crystal	space group	case	experiment	method	remark	result
B3 magnesium selenide	-	-	MgSe (phase not stated): formation enthalpy = -65.2 kcal/mol (298 K)	PET-OMat-S (machine-learned potential)	-	formation energy -1.25 eV/atom
Y2GeSiO7	Pm, No. 6	+2% (001) biaxial strain, out-of-plane dimension fixed	-	HSE06@PBE	-	computed smallest direct gap 5.874 eV
In2B4Sb3P3	Amm2, No. 38	-	-	PBE+D3(BJ)	-	volume 20.1 Å³/atom
Hf2RuNi	P4/mmm	+1% biaxial strain in the (001) plane	-	DFT (PBE)	-	volume 16.9 Å³/atom
ordered W0.5Mo0.5S2	P-6m2, No. 187	+2% (0001) biaxial strain	-	PBE+D3(BJ)	-	energy relative to the unstrained cell 11.82 meV/atom; mean in-plane stress, positive in tension 5.461 GPa
La8Te	P-62m	+3% shear strain between [11-20] and [1-100]	-	DFT (PBEsol)	-	mean distance to the nearest neighbour 3.366 Å; shortest distance from Te to its first shell of neighbours 3.218 Å; longest distance from Te to its first shell of neighbours 3.828 Å
Li2PbGeS4	I-4, No. 82	-	-	SevenNet-0+D3(BJ) (machine-learned potential)	-	volume 22.9 Å³/atom
BiSc2N3	Immm, No. 71	-	-	MACE-MPA-0 (machine-learned potential)	-	volume 13.5 Å³/atom
Pb3Ti2SnO9	P4/mmm	-	-	DFT (PBEsol)	-	electron effective mass 0.69 m_e
W3MoO12	Amm2	+2.4% uniaxial strain along [010], other dimensions held	-	PET-MAD-S 1.6 (machine-learned potential)	-	energy relative to the unstrained cell 7.285 meV/atom; uniaxial stress, positive in tension 6.890 GPa
ordered Cd0.5Hg0.25Zn0.25S	P3m1, No. 156	ordered P3m1 structure with 30% unlike-atom pairs	-	DFT (PBEsol)	-	energy relative to the P3m1 order with 20% unlike pairs 0.978 meV/atom; hole mass (harmonic mean over directions) 0.242 m_e
cubic SrVO3	-	-1.5% (110) biaxial strain, out-of-plane dimension fixed	-	DFT-LDA	doubtful	spin polarisation near the Fermi level 6.56 %; largest spin moment on one atom 0.182 μB